Simulation summary

HISS gives AuAlSiSe4 (I-4) an elastic constant C13 of 35.10 GPa, an elastic constant C33 of 69.51 GPa, an elastic constant C44 of 32.39 GPa, a Poisson's ratio (Hill average) of 0.257, a longitudinal speed of sound in a polycrystal of 3.715 km/s and a transverse speed of sound in a polycrystal of 2.124 km/s.
r²SCAN gives FeGa6Ge2 (P-62m) (lattice parameters set to FeAl6Ge2 values) a density of states within about 0.2 eV of the Fermi level of 0.281 states/eV per atom, a shear modulus (Hill average) of 38.51 GPa, a Young's modulus (Hill average) of 102.7 GPa, an elastic constant C11 of 171.3 GPa, an elastic constant C12 of 108.6 GPa and an elastic constant C13 of 52.83 GPa.
r²SCAN gives Sc5Rh4Cu (P4/mmm) (lattice parameters set to Sc5Co4Cu values) a density of states within about 0.2 eV of the Fermi level of 0.379 states/eV per atom.
PBEsol gives LaRuCoSi2 (I-4m2) a volume of 16.5 Å³/atom.
rVV10 predicts that C11H20P2O3 (P1) (remark: doubtful) has a hole mass (harmonic mean over directions) of 7.497 m_e.
r²SCAN+D3(BJ) gives C26H10F4S4 (P2_1/c) a lattice constant b of 12.39 Å, a lattice constant c of 21.24 Å, a density of 1.768 g/cm³, a mean distance to the nearest neighbour of 1.271 Å, a β of the conventional cell of 98.39 ° and a shortest distance from S to its first shell of neighbours of 1.705 Å.
HISS gives Fe7Rh3PdNi3 (P4mm) (remark: doubtful: the run may have ended in a false, metastable or unconverged electronic or spin state) a largest spin moment on one atom of 3.444 μB.
r²SCAN predicts that Mo2Pd2GeSi (Pmc2_1) has a formation energy of -0.24 eV/atom.